## double perovskite Ca2ScTaO6
r2SCAN with the gap of HSE06, with independent particles results
highest principal long-wave refractive index: 2.01
energy of the single oscillator that stands for its dispersion: 9.5 eV